At the OFR2 level, orthorhombic Ge6 Nb2 Ta1 [C222] shows a volume of 15.9 Å³ per atom.

According to MACE-MPA-0 (machine-learned potential), tetragonal Ru3 Si2 V1 [P4/mmm] has a volume of 12.9 Å³ per atom.

At the PET-MAD-S 1.6 (machine-learned potential) level, orthorhombic Ga2 Hf1 Pd1 [Pnma] shows a volume of 16.3 Å³ per atom.

According to PET-OMat-S (machine-learned potential), monoclinic Au1 In4 Ir1 Sr2 [Pm] has a volume of 25.6 Å³ per atom.